Within r2SCAN ΔSCF on r2SCAN+rVV10 geometries, a surface Si atom (bonded to 3 N and H; 0.4 Å below the adsorbate-free surface's top heavy atom; one of 2 alike) beside reacted B2H6 (split into B2H5 (on N and Si) and H (on Si)) on bare β-Si3N4 (0001) surface (coverage 0.67 × 10¹⁴ cm⁻²) (remark: its lab check passed, but had no case like this; the surface is metastable, as it has a lower form; other products may be lower) is found to have a Si 2p3/2 binding energy (referenced to the vacuum level of the adsorbate-free surface, calibrated to one measured line) of 107.12 eV, a silicon 2p3/2 core-electron binding energy shift (ΔCEBE) from the same level in the substrate of 0.32 eV, an initial-state contribution to the Si 2p3/2 core-level shift relative to the substrate peak of 0.35 eV and a final-state contribution to the Si 2p3/2 core-level shift relative to the substrate peak of -0.03 eV. A surface Si atom (bonded to Si and 4 Ti, and to Ti of the adsorbate; level with the adsorbate-free surface's top heavy atom; one of 2 alike) beside intact adsorbed TiI4 on clean C54-TiSi2(001) (coverage 0.64 × 10¹⁴ cm⁻²) was studied in PBEsol ΔSCF on r2SCAN+rVV10 geometries (remark: its lab check passed, but had no case like this; the thin slab distorts; the surface is metastable, as it has a lower form; partly dissociated, with a bond stretched by over 18%), where its binding energy of the Si 2p3/2 photoemission line (zero at the Fermi level, calibrated using one measured line) equals 99.24 eV and its silicon 2p3/2 core-electron binding energy shift (ΔCEBE) from the same level in the substrate equals 0.08 eV.